DFT results

With AM05, we obtain for NbMo2CrN4 (space group P2/m) (+1.5% biaxial strain in the (100) plane) a density of states within about 0.2 eV of the Fermi energy of 0.535 states/eV per atom, a spin polarization ratio near the Fermi energy of -0.98 % and a largest local magnetic moment (spin contribution) of 0.489 μ_B.
With PBE0@PBE, we obtain for ordered Ge2.5Si0.5N4 (space group R-3m) ((0001) in-plane biaxial strain of -0.8%) a computed bandgap energy of 4.13 eV.